Calculated properties

According to MACE-MPA-0 (machine-learned potential), CaAl2HfO6 in P4/mmm, no. 123 has a Hill-averaged shear modulus G_H of 117.2 GPa, an isotropic Young's modulus in the Voigt–Reuss–Hill (VRH) scheme of 291.6 GPa, a C11 of 326.9 GPa, a C12 of 127.8 GPa, a C13 of 109.6 GPa and a C33 of 362.7 GPa.